First-principles data

Task: estimate the ωB97M-V/SMD//B3LYP-D4 result for the intermediate in the aqueous cleavage of the Si-O bond of Si(OH)2-O in the ring Si(OH)2O(SiH2O)2 (a cluster model of strained SiO2) by HF2⁻ (3 further explicit waters, etchant at 1 mol/L, associative path; at this point: adduct).
Answer: Si(central)–O(leaving) Wiberg index 0.51, IAO charge on the central Si atom 1.90 e, leaving-oxygen IAO charge -1.02 e and Si–F Wiberg index for the newly created bond 0.49

Task: estimate the ωB97M-V/SMD//B3LYP-D4 result for the second intermediate in the aqueous cleavage of the Si-O bond of SiF3-OSi(NH2)3 (a cluster model of silicon oxynitride) by HF (3 further explicit waters, etchant at 1 mol/L, associative path; at this point: adduct).
Answer: Si(central)–O(leaving) Wiberg index 0.65, IAO charge on the central Si atom 2.01 e and leaving-oxygen IAO charge -1.01 e

Q: What does ωB97M-V/SMD//B3LYP-D4 give for the first transition state in the aqueous cleavage of the Si-O bond of Si(OSi(OH)3)2F-OSi(OH)3 (a cluster model of SiO2) by water (3 further explicit waters, in pure water, associative path; at this point: Si-O forms)?
A: The Si(central)–O(leaving) Wiberg index is 0.64, the IAO charge on the central Si atom is 1.98 e, the leaving-oxygen IAO charge is -1.02 e and the Wiberg bond order (WBO) of the forming silicon–oxygen bond is 0.21.

Q: What does ωB97M-V/SMD//B3LYP-D4 give for the second transition state in the aqueous cleavage of the Si-O bond of SiF3-OAs(OH)2 (a cluster model of arsenic-doped oxide) by F⁻ (3 further explicit waters, etchant at 1 mol/L, associative path; at this point: Si-O forms)?
A: The Si(central)–O(leaving) Wiberg index is 0.65, the IAO charge on the central Si atom is 2.01 e, the leaving-oxygen IAO charge is -0.94 e and the Wiberg bond order (WBO) of the forming silicon–oxygen bond is 0.07.

Task: estimate the ωB97M-V/SMD//B3LYP-D4 result for the second transition state in the aqueous cleavage of the Si-O bond of Si(OH)3-OAl(OH)2(H2O) (a cluster model of a silicate of Al) by OH⁻ (3 further explicit waters, etchant at 1 mol/L, associative path; at this point: Si-O breaks).
Answer: Si(central)–O(leaving) Wiberg index 0.23, IAO charge on the central Si atom 1.90 e and leaving-oxygen IAO charge -0.91 e

Task: estimate the ωB97M-V/SMD//B3LYP-D4 result for the first intermediate species in the mechanism by which H2PO4⁻ splits the Si–O linkage of Si(OSiH3)F2–OSiH3 (a molecular cluster model of SiO2) in water (3 further explicit waters, etchant at 1 mol/L, associative path; at this point: adduct).
Answer: Si(central)–O(leaving) Wiberg index 0.70, IAO charge on the central Si atom 1.94 e and leaving-oxygen IAO charge -1.02 e